Computed values

| compound | symmetry | method | remark | total magnetic moment per atom [μB/atom] |
|---|---|---|---|---|
| Mo3Te3Tl | P63/m | r2SCAN+rVV10 | - | 0.00 |
| RaSe4Ta2 | Pbcm | r2SCAN+rVV10 | - | 0.00 |
| AuBi2Pt2Te4 | C2/m | r2SCAN+D4 | - | 0.00 |
| Al2IrV3 | P6/mmm | PBEsol | - | 0.00 |
| tetragonal tungsten trioxide | P4/nmm | r2SCAN | - | 0.00 |
| C16K8MoNa7 | Pm | r2SCAN | the magnetic order is undecided | 0.03 |
| GeHf2Si3 | I-4m2 | r2SCAN | - | 0.00 |
| Al7Ti5 | C2/m | r2SCAN | - | 0.00 |
| Cd2Ga2Ni3 | I4/mmm | r2SCAN | - | 0.00 |
| MnS3V2 | Immm | r2SCAN | - | 0.00 |
| InP (indium phosphide) | - | r2SCAN+rVV10 | - | 0.00 |
| ClCsO6Sb4 | P6/mmm | r2SCAN | - | 0.00 |
| Ge9Te2 | P-4m2 | r2SCAN+rVV10 | - | 0.00 |
| Cd3GeAs2S2 | P-4m2 | r2SCAN | - | 0.00 |
| AgK2LiO7P2 | C2221 | r2SCAN | - | 0.00 |
| Ca(BF4)2 (calcium tetrafluoroborate) | I-4m2 | r2SCAN | - | 0.00 |
| Al6Fe4Ga | I4mm | r2SCAN | - | 0.00 |
| C2NaZr6 | R-3m | r2SCAN | the magnetic order is undecided | 0.04 |
| CoGe2Y | Cmcm | r2SCAN | - | 0.00 |
| N19Sc8Ti8Zr4 | R-3m | r2SCAN | - | 0.00 |
| Ca3Cs4I10 | I4/mmm | r2SCAN+rVV10 | - | 0.00 |
| Ta2C | R-3m | r2SCAN | - | 0.00 |
| AlAsBi4Ge4O18 | P-1 | HSE06 | - | 0.00 |
| Er2SrTe4 | Pnma | r2SCAN+rVV10 | 4f moments left out | 0.00 |